Compound	Symmetry	Method	Result
monoclinic Nb4WRh	P2/m, no. 10	DFT (r2SCAN)	electrons per atom (filled shells, Nb 4d) 4.2; band centre from the Fermi level (filled shells, Nb 4d) -2.28 eV; electrons per atom (filled shells, W 5d) 4.9; band centre from the Fermi level (filled shells, W 5d) -2.31 eV; electrons per atom (filled shells, Rh 4d) 8.2; band centre from the Fermi level (filled shells, Rh 4d) -3.30 eV
alpha-B6O	-	DFT (r2SCAN)	electrons per atom (filled shells, B 2p) 2.1; band centre from the valence band top (filled shells, B 2p) -4.58 eV; electrons per atom (filled shells, O 2p) 4.6; band centre from the valence band top (filled shells, O 2p) -7.15 eV
tetragonal Hf10NiSnSb4	I422, no. 97	DFT (r2SCAN)	electrons per atom (filled shells, Sn 5p) 3.0; band centre from the Fermi level (filled shells, Sn 5p) -3.39 eV; electrons per atom (filled shells, Sb 5s) 1.4; band centre from the Fermi level (filled shells, Sb 5s) -10.59 eV; electrons per atom (filled shells, Sb 5p) 3.5; band centre from the Fermi level (filled shells, Sb 5p) -4.00 eV
Gd3Cu3Sb4	I-43d	DFT (r2SCAN)	electrons per atom (filled shells, Gd 5d) 2.2; band centre from the valence band top (filled shells, Gd 5d) -2.88 eV; electrons per atom (filled shells, Gd 4f) 7.1; band centre from the valence band top (filled shells, Gd 4f) -5.65 eV; electrons per atom (filled shells, Cu 3d) 9.7; band centre from the valence band top (filled shells, Cu 3d) -3.57 eV
monoclinic C12H20BPSi	P21, no. 4	r²SCAN+rVV10	electrons per atom (filled shells, Si 3p) 2.0; band centre from the valence band top (filled shells, Si 3p) -3.85 eV; electrons per atom (filled shells, B 2p) 2.8; band centre from the valence band top (filled shells, B 2p) -1.33 eV; electrons per atom (filled shells, C 2p) 3.3; band centre from the valence band top (filled shells, C 2p) -4.05 eV
monoclinic NaMgSbTe3	P21/m, no. 11	r²SCAN+rVV10	electrons per atom (filled shells, Sb 5s) 1.9; band centre from the valence band top (filled shells, Sb 5s) -8.46 eV; electrons per atom (filled shells, Sb 5p) 2.7; electrons per atom (filled shells, Te 5s) 1.9; band centre from the valence band top (filled shells, Te 5s) -10.56 eV; electrons per atom (filled shells, Te 5p) 4.8
monoclinic LiAcTeO5	C2/c, no. 15	DFT (r2SCAN)	electrons per atom (filled shells, Te 5p) 1.2; band centre from the valence band top (filled shells, Te 5p) -5.09 eV; electrons per atom (filled shells, O 2p) 5.0; band centre from the valence band top (filled shells, O 2p) -1.97 eV
tetragonal Sr2Ir4Sn3Sb	P-4m2, no. 115	DFT (r2SCAN)	electrons per atom (filled shells, Ir 5d) 8.3; band centre from the Fermi level (filled shells, Ir 5d) -2.59 eV; electrons per atom (filled shells, Sn 5s) 1.5; band centre from the Fermi level (filled shells, Sn 5s) -8.04 eV; electrons per atom (filled shells, Sn 5p) 2.8; band centre from the Fermi level (filled shells, Sn 5p) -3.50 eV
monoclinic La3Cu2Si4	C2/m, no. 12	DFT (r2SCAN)	electrons per atom (filled shells, La 5d) 2.3; band centre from the Fermi level (filled shells, La 5d) -2.39 eV; electrons per atom (filled shells, La 4f) 0.2; band centre from the Fermi level (filled shells, La 4f) -1.67 eV; electrons per atom (filled shells, Cu 3d) 9.6; band centre from the Fermi level (filled shells, Cu 3d) -3.61 eV
hexagonal TiTaCAs	P63mc, no. 186	DFT (r2SCAN)	electrons per atom (filled shells, Ti 3d) 2.9; band centre from the Fermi level (filled shells, Ti 3d) -2.79 eV; electrons per atom (filled shells, Ta 5d) 3.9; electrons per atom (filled shells, C 2p) 3.4; band centre from the Fermi level (filled shells, C 2p) -4.21 eV; electrons per atom (filled shells, As 4s) 1.5
monoclinic In2Sn2Se5	C2/m, no. 12	r²SCAN+rVV10	electrons per atom (filled shells, Se 4p) 4.5; band centre from the valence band top (filled shells, Se 4p) -3.42 eV
monoclinic Y6TeSe2S3	C2/m, no. 12	DFT (r2SCAN)	electrons per atom (filled shells, Y 4d) 2.2; electrons per atom (filled shells, Te 5s) 1.6; band centre from the Fermi level (filled shells, Te 5s) -12.83 eV; electrons per atom (filled shells, Te 5p) 4.6; band centre from the Fermi level (filled shells, Te 5p) -4.35 eV; electrons per atom (filled shells, Se 4p) 4.7